First-principles data

Calculations on KCsF2 (space group #123) with PBEsol (remark: doubtful) yield a hole effective mass m_h* harmonically averaged over directions of 1.493 m_0. With optB88-vdW, we obtain for SnTiBa2O6 (space group #38) (remark: doubtful) a hole effective mass m_h* harmonically averaged over directions of 1.299 m_0. Calculations on TaLa2SbO8 (space group #8) ((010)-plane biaxial strain: -1%) with r2SCAN (remark: doubtful) yield a hole effective mass m_h* harmonically averaged over directions of 2.613 m_0. With LDA, we obtain for HfZr3O8 (space group C2/m) (at 4 GPa) (remark: doubtful) a hole effective mass m_h* harmonically averaged over directions of 0.700 m_0. Calculations on InYF6 (space group #123) ((110)-plane biaxial strain: -0.75%) with r²SCAN+SOC (remark: doubtful) yield a hole effective mass m_h* harmonically averaged over directions of 3.537 m_0. Calculations on NbTaLi2O6 (space group #5) (uniaxial [010] strain of +1.5%, laterally clamped) with WC (remark: doubtful) yield a hole effective mass m_h* harmonically averaged over directions of 1.462 m_0. With PBEsol, we obtain for BaK3Se2Cl (space group #123) (remark: doubtful) a hole effective mass m_h* harmonically averaged over directions of 0.520 m_0. Calculations on Sn2PbBaO6 (space group #123) with PBEsol+D3(BJ) (remark: doubtful) yield a hole effective mass m_h* harmonically averaged over directions of 1.428 m_0. With TPSS, we obtain for WHfO5 (space group #31) (remark: doubtful) a hole effective mass m_h* harmonically averaged over directions of 4.506 m_0. Calculations on Ga3InSe4 (space group #156) ((0001) in-plane biaxial strain of -1.5%, no out-of-plane cell relaxation) with PBE+D3(BJ) yield a hole effective mass m_h* harmonically averaged over directions of 0.208 m_0, a strain-induced change in total energy of 4.283 meV per atom and a mean in-plane normal stress in the tension-positive convention of -1.728 GPa. With rVV10, we obtain for SnGeSSe (space group Pm) a hole effective mass m_h* harmonically averaged over directions of 0.318 m_0. Calculations on AlGaIn2S6 (space group #146) with PBEsol yield a hole effective mass m_h* harmonically averaged over directions of 0.640 m_0, a Voigt–Reuss–Hill shear modulus of 31.90 GPa, a Young's modulus (Voigt–Reuss–Hill average) of 85.45 GPa, an elastic tensor component C11 of 144.4 GPa and an elastic tensor component C12 of 77.86 GPa. Calculations on HfSiC2 (space group P3m1) with PBEsol yield a hole effective mass m_h* harmonically averaged over directions of 0.487 m_0. Calculations on ZnPb2STe2 (space group #156) with PBEsol yield a hole effective mass m_h* harmonically averaged over directions of 0.503 m_0. With PBE+D3(BJ), we obtain for Mo2S3Se (space group #156) (uniaxial [0001] strain of -3%, laterally clamped) a hole effective mass m_h* harmonically averaged over directions of 0.641 m_0, a strain-induced change in total energy of 4.428 meV per atom and a σ (uniaxial, tension positive) of -2.615 GPa. Calculations on SrLaGaO4 (space group I4mm) (+2% uniaxial strain along [110]) with WC yield a hole effective mass m_h* harmonically averaged over directions of 2.268 m_0, a strain-induced change in total energy of 3.060 meV per atom and a σ (uniaxial, tension positive) of 3.635 GPa. Calculations on SnTi2CaO6 (space group #225) with PBEsol (remark: doubtful) yield a hole effective mass m_h* harmonically averaged over directions of 0.644 m_0. Calculations on W2SSeTe2 (space group #156) (under 1 GPa) with rev-vdW-DF2 yield a hole effective mass m_h* harmonically averaged over directions of 0.941 m_0. Calculations on Ca2NF (space group #164) with r2SCAN (remark: doubtful) yield a hole effective mass m_h* harmonically averaged over directions of 1.405 m_0. With GFN1-xTB (tight binding), we obtain for GeSi5C6 (space group P31m) (+1% biaxial strain in the (10-10) plane) a hole effective mass m_h* harmonically averaged over directions of 0.983 m_0, a strain-induced change in total energy of 3.138 meV per atom and a mean in-plane normal stress in the tension-positive convention of 4.346 GPa. Calculations on CuK2As (space group #63) (under 4.5 GPa) with PBE (remark: doubtful) yield a hole effective mass m_h* harmonically averaged over directions of 2.557 m_0. With PBEsol, we obtain for AuCNS (space group #186) a hole effective mass m_h* harmonically averaged over directions of 0.581 m_0. With PBEsol, we obtain for SnHfZn2O6 (space group #146) ((11-20)-plane biaxial strain: -1.2%) (remark: doubtful) a hole effective mass m_h* harmonically averaged over directions of 4.844 m_0. With rev-vdW-DF2, we obtain for h-BN (under 0.5 GPa) (remark: doubtful) a hole effective mass m_h* harmonically averaged over directions of 0.943 m_0.